Computed values

1. In2AsSb (Pmc21, No. 26), (110) surface, 15.4 Å film: HSE VBM depth below vacuum 5.03 eV
2. Pd2S3 (Pmmn, No. 59), atomically thin sheet, 1 layer: r2SCAN+D3(BJ) VBM depth below vacuum 5.15 eV
3. Mg3Hg2Se5 (I-4m2, No. 119), (100) surface, 6.4 Å film: HISS VBM depth below vacuum 6.00 eV
4. SnZnSeTe, atomically thin sheet: GGA-PBEsol (remark: doubtful) VBM depth below vacuum 6.05 eV
5. KAuC2 (P4/mmm), (110) surface, 14.9 Å film: BEEF-vdW VBM depth below vacuum 5.17 eV
6. BiSb3Te6 (P21/m, No. 11), (010) surface, 4.3 Å film: GGA-PBEsol VBM depth below vacuum 4.99 eV
7. MgIn2Se4 (I-42m, No. 121), (101) surface, 20.7 Å film: TASK VBM depth below vacuum 6.26 eV
8. CaBi2F8, (100)-oriented slab, about 8 Å thick (on the ordered crystal's own axes): GGA-PBEsol VBM depth below vacuum 8.21 eV